Computed values

clean RuAl(110) surface, surface Ru atom (bonded to 6 Al and 4 Ru, and to N of the adsorbate; 0.2 Å above the adsorbate-free surface's top heavy atom) beside intact adsorbed tBuNH2, coverage 1.00 × 10¹⁴ cm⁻² by RPBE ΔSCF on r2SCAN+rVV10 geometries (remark: its lab check passed, but had no case like this) -> ruthenium 3d5/2 core-electron binding energy shift (ΔCEBE) from the same level in the substrate 0.17 eV